Simulation summary

a parallel bilayer of InSe in AbbA AbbA stacking, at +4% biaxial strain, sites lettered from the bottom, anions in capitals by rev-vdW-DF2 (remark: not checked against measurements; sensitive to the choice of valence shells) → energy relative to AbbA BccB stacking 112.43 meV per unit cell, interlayer spacing between the facing atomic planes 3.791 Å